## bare Cu(111), reaction [C4H9S]* + TiI4 → I* + [C4H9S]TiI3 at a full inhibitor layer of butanethiol (bound by BuSH → C4H9S* + ½ H2; 6.1 per nm²), 1.48 nm² cell
r2SCAN+rVV10 results
remark: not checked against measurements; a higher saddle may lie on the way; an inhibitor lifts off the surface, over an unknown barrier; includes a rearrangement of the surface; the top may be a constrained point on the way into the layer
transition-state energy referenced to the reactants at infinite separation: 2.02 eV